Computed values

BLYP gives RuPtCuAl₆ (P4mm, tetragonal) (remark: doubtful: it includes the strain energy of another functional's geometry) a ΔH_f of -0.50 eV per atom.
RPA@r2SCAN predicts that CaCuPH (P6₃mc, hexagonal) has a ΔH_f of -0.51 eV per atom.
PBEsol+D3 predicts that PN₂Cl₅ (P1, triclinic) (remark: doubtful: it includes the strain energy of another functional's geometry) has a ΔH_f of -0.55 eV per atom.
optB88-vdW predicts that Rb₃RhO₄ (I4/mmm, tetragonal) (remark: doubtful: it includes the strain energy of another functional's geometry) has a ΔH_f of -1.35 eV per atom.
MACE-MPA-0+D3(BJ) (machine-learned potential) gives CuHg₂InS₄ (Pmn2₁, orthorhombic) a ΔH_f of -0.38 eV per atom.
PET-OMat-S (machine-learned potential) predicts that FePt₉Cu₂ (P4/mmm, tetragonal) has a ΔH_f of -0.15 eV per atom.
WC predicts that Ba2SrIn2As4 (C2/m) (remark: doubtful: it includes the strain energy of another functional's geometry) has a ΔH_f of -0.85 eV per atom.
rVV10 predicts that Ga2B4N5Sb (P3m1) has a ΔH_f of 0.27 eV per atom.
DFT (PBEsol) gives Ti₂Fe₇ (Fmmm, orthorhombic) a ΔH_f of -0.17 eV per atom.
mBEEF gives K₂InBiI₆ (R3, rhombohedral) (remark: doubtful: it includes the strain energy of another functional's geometry) a ΔH_f of -1.06 eV per atom.
AM05 predicts that SrPdIn (P6̄2m, hexagonal) has a ΔH_f of -0.59 eV per atom.
BEEF-vdW gives TaPt₂ (Immm, orthorhombic) a ΔH_f of -0.71 eV per atom.
DFT-LDA gives Na₂FeSnS₄ (Fmm2, orthorhombic) (remark: doubtful: it includes the strain energy of another functional's geometry) a ΔH_f of -0.69 eV per atom.
DFT (PBEsol) predicts that W₂Co₃Ag₃ (Amm2, orthorhombic) has a ΔH_f of 0.53 eV per atom.
MACE-MPA-0 (machine-learned potential) gives BaGa₂GeO₆ (R3, rhombohedral) (R3 ordered phase, 33% dissimilar pairs) a ΔH_f of -2.11 eV per atom.
PET-OMAD-S (machine-learned potential) gives MgMoN₂ (P3m1, trigonal) (P3m1 ordered phase, 25% dissimilar pairs) a ΔH_f of -0.66 eV per atom.
MACE-MPA-0 (machine-learned potential) predicts that TiSe3 (Cmcm) (remark: doubtful: it includes the strain energy of another functional's geometry) has a ΔH_f of -0.82 eV per atom.
DFT-LDA gives ZrTiSi₂ (Pmm2, orthorhombic) (remark: doubtful: it includes the strain energy of another functional's geometry) a ΔH_f of -0.59 eV per atom.
r2SCAN meta-GGA predicts that Li₂Y₂SiS₆ (Cc, monoclinic) has a ΔH_f of -1.69 eV per atom.
HSE06 hybrid DFT gives AgAlGeS₄ (I4̄, tetragonal) (remark: doubtful: it includes the strain energy of another functional's geometry) a ΔH_f of -0.65 eV per atom.
LAK predicts that RhCu₅ (P4/mmm, tetragonal) (remark: doubtful: it includes the strain energy of another functional's geometry) has a ΔH_f of 0.05 eV per atom.
vdW-DF-cx predicts that CrMo₃C₂N₂ (P6̄m2, hexagonal) (remark: doubtful: it includes the strain energy of another functional's geometry) has a ΔH_f of -0.53 eV per atom.
r2SCAN+rVV10 predicts that Hf4TiW (Amm2) (remark: doubtful: it includes the strain energy of another functional's geometry) has a ΔH_f of 0.11 eV per atom.
DFT-LDA predicts that MoHf₂Se₃Te₃ (P3m1, trigonal) (remark: doubtful: it includes the strain energy of another functional's geometry) has a ΔH_f of -0.80 eV per atom.
HSE06 hybrid DFT gives HfNi8 (I4/mmm) (remark: doubtful: it includes the strain energy of another functional's geometry) a ΔH_f of -0.19 eV per atom.
DFT (PBEsol) predicts that Pb₅SSe₄ (Immm, orthorhombic) has a ΔH_f of -0.54 eV per atom.
HSE06 hybrid DFT gives CaAgAsS4 (C2) a ΔH_f of -0.69 eV per atom.
TM gives Pd4AuIn (C2/m) (remark: doubtful: it includes the strain energy of another functional's geometry) a ΔH_f of -0.34 eV per atom.
PET-MAD-S 1.6+D3(BJ) (machine-learned potential) gives indium antimonide (P4₂/mnm, tetragonal) a ΔH_f of -0.11 eV per atom. As measured, InSb (zincblende, F-43m) has a formation enthalpy of -29.3 kJ/mol (298 K).
r2SCAN meta-GGA gives Cd₂MgS₃ (I4/mmm, tetragonal) a ΔH_f of -1.01 eV per atom.
DFT (PBEsol) gives CoPdSe₃ (R3c, rhombohedral) a ΔH_f of -0.29 eV per atom.
r2SCAN+D3(BJ) predicts that ReMo3S8 (Imm2) has a ΔH_f of -0.91 eV per atom.